First-principles data

DD-r²SCAN run on baddeleyite-type HfO₂, v_Hf-v_O associate, O sublattice position coordinated by 3 Hf atoms, mean separation 2.08 Å, total spin magnetization 0 μB (charge state -2), 1 μB (charge state -3), metastable state of the -2 defect finished: mass-weighted displacement ΔQ between the charge states (-2/-3) = 3.53 amu^½ Å, largest displacement of an atom between the charge states (-2/-3) = 0.17 Å
DD-r²SCAN run on monoclinic ZrO₂ [No. 14], Au_Zr, total magnetic moment 0 μB for q = +1 and 1 μB for q = 0 (remark: one charge is never the lowest (negative U)) finished: mass-weighted displacement ΔQ between the charge states (+1/0) = 4.10 amu^½ Å, largest displacement of an atom between the charge states (+1/0) = 0.70 Å
HSE06 hybrid DFT run on theta-Al2O3 [C2/m], Mg on Al's site, on the Al site with 6 O neighbours at a mean 1.93 Å, net spin 1 μB at charge 0 and 0 μB at charge -1 finished: mass-weighted displacement ΔQ between the charge states (0/-1) = 1.55 amu^½ Å, largest displacement of an atom between the charge states (0/-1) = 0.17 Å
HISS run on wurtzite AlN [P63mc], interstitial Al, net spin 0 μB at charge +1 and 1 μB at charge 0 finished: mass-weighted displacement ΔQ between the charge states (+1/0) = 2.45 amu^½ Å, largest displacement of an atom between the charge states (+1/0) = 0.34 Å
r2SCAN meta-GGA run on wurtzite GaN [P63mc], Sc on Ga's site next to interstitial F, net spin 0 μB at charge +1 and 1 μB at charge 0 (remark: the same atoms are lower as another defect; one charge is never the lowest (negative U); one charge would lose its carrier to a band) finished: mass-weighted displacement ΔQ between the charge states (+1/0) = 6.13 amu^½ Å, largest displacement of an atom between the charge states (+1/0) = 1.21 Å
HSE06 hybrid DFT run on 4H-SiC [P63mc], C on Si's site next to P on Si's site, on the quasi-cubic site of Si and the quasi-cubic site of Si, net spin 1 μB at charge 0 and 0 μB at charge -1 (remark: one charge is never the lowest (negative U)) finished: mass-weighted displacement ΔQ between the charge states (0/-1) = 1.21 amu^½ Å, largest displacement of an atom between the charge states (0/-1) = 0.29 Å
r2SCAN meta-GGA run on diamond cubic Si [Fd-3m], Au on Si's site next to interstitial Cr, net spin 2 μB at charge +1 and 3 μB at charge 0 (remark: may be a broken-symmetry spin state) finished: mass-weighted displacement ΔQ between the charge states (+1/0) = 0.82 amu^½ Å, largest displacement of an atom between the charge states (+1/0) = 0.04 Å